DFT results

## nickel platinum palladium silicide (NiPt2PdSi4) [#6]
PET-OMat-S (machine-learned potential) results
compression modulus: 162 GPa

## VWSi2C4 [#156], with the lattice vectors of NbWSi2C4
HSE results
D(E) averaged from about 0.2 eV below to about 0.2 eV above E_F: 0.232 states/eV per atom